## ThCd$_2$ [P6/mmm]
r²SCAN results
shear modulus of elasticity: 38.3 GPa
Young's modulus: 97.6 GPa
Poisson ratio: 0.27
theoretical density: 9.95 g/cm^3
inverse volume compressibility: 70.6 GPa
elastic anisotropy (universal index): 0.20

## C$_{12}$H$_{24}$CuN$_{10}$O$_8$ [P$\bar{1}$]
r²SCAN+rVV10 results
shear modulus of elasticity: 7.1 GPa
Young's modulus: 19.6 GPa
Poisson ratio: 0.37
theoretical density: 1.72 g/cm^3
inverse volume compressibility: 17.4 GPa
elastic anisotropy (universal index): 13

## NbV$_4$Cr$_5$ [P4/mmm]
r²SCAN results
shear modulus of elasticity: 60.7 GPa
Young's modulus: 159 GPa
Poisson ratio: 0.31
theoretical density: 6.95 g/cm^3
inverse volume compressibility: 140 GPa
elastic anisotropy (universal index): 0.90

## Ag$_2$In$_8$Ga [C2/m]
r²SCAN results
shear modulus of elasticity: 9.2 GPa
Young's modulus: 26.0 GPa
Poisson ratio: 0.41
theoretical density: 7.42 g/cm^3
inverse volume compressibility: 45.8 GPa
elastic anisotropy (universal index): 2.5